Calculated properties

rhombohedral Co₄NiS₈V [No. 160], neutral vanadium-on-cobalt antisite defect (4-fold site), periodic cell with 28 atoms by BEEF-vdW → electronic density of states near the Fermi level (within about 0.4 eV) 0.413 states/eV per atom, spin polarization near the Fermi level 9.31 %, net spin magnetization integrated over the cell 3.687 Bohr magnetons, highest spin moment of any atom 1.660 Bohr magnetons
AgNi5Te8 [I-4m2], neutral Ni vacancy (4-fold site), 28-atom cell by PBEsol → electronic density of states near the Fermi level (within about 0.4 eV) 0.608 states/eV per atom
monoclinic Bi₄Rh [No. 12], neutral nitrogen interstitial defect (Nᵢ), periodic cell with 30 atoms by vdW-DF-cx → electronic density of states near the Fermi level (within about 0.4 eV) 0.515 states/eV per atom
monoclinic As₂Ga₃In₃N₄ [No. 8], neutral indium vacancy (V_In) (next to 3 N), periodic cell with 36 atoms by PBEsol → electronic density of states near the Fermi level (within about 0.4 eV) 0.108 states/eV per atom
monoclinic CoRhSb₄ [No. 7] by PBEsol → electronic density of states near the Fermi level (within about 0.4 eV) 0.243 states/eV per atom, excess enthalpy over a mechanical mixture of P21/c RhSb₂ and P21/c CoSb₂ 11.34 meV atom⁻¹
tetragonal Cr₂MoN₂Nb [No. 99], neutral niobium-on-chromium antisite defect (Nb_Cr) (site 2 of 2), periodic cell with 24 atoms by r2SCAN → electronic density of states near the Fermi level (within about 0.4 eV) 0.408 states/eV per atom
tetragonal Fe₂NiPd [No. 139], ruthenium atom occupying an iron lattice site (Ru_Fe), 1 out of 16 by PBEsol → electronic density of states near the Fermi level (within about 0.4 eV) 0.807 states/eV per atom, spin polarization near the Fermi level -31.57 %, net spin magnetization integrated over the cell 49.36 Bohr magnetons, highest spin moment of any atom 2.874 Bohr magnetons
rhombohedral CaIn₄MnSe₈ [No. 160], arsenic atom occupying a selenium lattice site (As_Se) (next to 4 In), 1 out of 16 by PBEsol → electronic density of states near the Fermi level (within about 0.4 eV) 0.186 states/eV per atom, spin polarization near the Fermi level 61.39 %, net spin magnetization integrated over the cell 8.886 Bohr magnetons, highest spin moment of any atom 4.074 Bohr magnetons
hexagonal Ga₃Sb₃Y₁₀ [No. 189] by vdW-DF2 → electronic density of states near the Fermi level (within about 0.4 eV) 0.820 states/eV per atom
orthorhombic As₃Ba₄PPt₈ [No. 21] by OFR2 → electronic density of states near the Fermi level (within about 0.4 eV) 0.388 states/eV per atom, excess enthalpy over a mechanical mixture of I41/amd BaPt₂P and I41/amd BaPt₂As -3.756 meV atom⁻¹
orthorhombic Ca₅Zn₃ [No. 69], gallium atom occupying a zinc lattice site (Ga_Zn) (site 2 of 3), 1 out of 12 by HSE06 → electronic density of states near the Fermi level (within about 0.4 eV) 0.674 states/eV per atom
tetragonal Mo₄Pd₄Ti₃V [No. 107] by r2SCAN → electronic density of states near the Fermi level (within about 0.4 eV) 0.620 states/eV per atom, excess enthalpy over a mechanical mixture of P4/nmm VMoPd and P4/nmm TiMoPd -3.083 meV atom⁻¹